antipolar o-HfO2 (010) film (Pbca, freestanding, 4 cation layers thick), Miller indices referred to a 10.0 × 5.2 × 5.0 Å cell, clean surface by r²SCAN+rVV10 (remark: not checked against measurements; it may have no barrier to the lower form; only metastable) -> surface stress along the cell's 5.04 Å edge (positive if tensile) -2.29 N/m, surface stress perpendicular to the cell's 5.04 Å edge (positive if tensile) -4.66 N/m, magnitude of the shear surface stress along the cell's 5.04 Å edge 0.01 N/m
a free-standing (100) film of 6 cation layers cut from polar orthorhombic (Pca21) Hf0.5Zr0.5O2, polar axis c, Hf and Zr in alternate planes, bare by r²SCAN+rVV10 (remark: not checked against measurements) -> surface stress along the cell's 5.04 Å edge (positive if tensile) 1.05 N/m, surface stress perpendicular to the cell's 5.04 Å edge (positive if tensile) 0.92 N/m, magnitude of the shear surface stress along the cell's 5.04 Å edge 5.66 N/m